tetragonal intermetallic NbAl3 (I4/mmm), D022 structure, in shear on (010) along [100], other stresses relaxed by RPBE => Cauchy shear stress at 1.4% shear strain 1.82 GPa, Cauchy shear stress at 3.5% shear strain 4.53 GPa, Cauchy shear stress at 7% shear strain 8.87 GPa, Cauchy shear stress at 10.5% shear strain 12.8 GPa, Cauchy shear stress at 14% shear strain 16.2 GPa, Cauchy shear stress at 17.5% shear strain 19.1 GPa
cubic intermetallic PtAl2 (Fm-3m), fluorite-type structure, in shear on (110) along [1-10], other stresses relaxed by DFT (r2SCAN) (remark: past the peak, where the crystal may have given way; past the first instability in r2SCAN) => Cauchy shear stress at 43.8% shear strain 15.6 GPa
cubic Ru (Fm-3m), in shear on (001) along [110], other stresses relaxed by DFT (r2SCAN) (remark: past the first instability in r2SCAN) => Cauchy shear stress at 7% shear strain 17.6 GPa, Cauchy shear stress at 10.5% shear strain 24.9 GPa, Cauchy shear stress at 14% shear strain 30.7 GPa, Cauchy shear stress at 17.5% shear strain 34.9 GPa, Cauchy shear stress at 21% shear strain 36.8 GPa, Cauchy shear stress at 24.5% shear strain 35.8 GPa
CdTe (F-43m), in shear on (110) along [001], other stresses relaxed by DFT-PBEsol => Cauchy shear stress at 1.4% shear strain 0.28 GPa, Cauchy shear stress at 3.5% shear strain 0.70 GPa, Cauchy shear stress at 7% shear strain 1.39 GPa, Cauchy shear stress at 10.5% shear strain 2.09 GPa, Cauchy shear stress at 14% shear strain 2.79 GPa, Cauchy shear stress at 17.5% shear strain 3.49 GPa